Crystal	Method	Remark	Binding energy of the free neutral atom to the sheet (positive if bound) [eV]
Si interstitial inside the layer of free-standing monolayer 2H-WS2	r²SCAN+rVV10	the same atoms are lower as another defect; not checked against measurements	-0.32
Te interstitial inside the layer of free-standing monolayer 2H-WTe2	HSE	the same atoms are lower as another defect; not checked against measurements	-1.38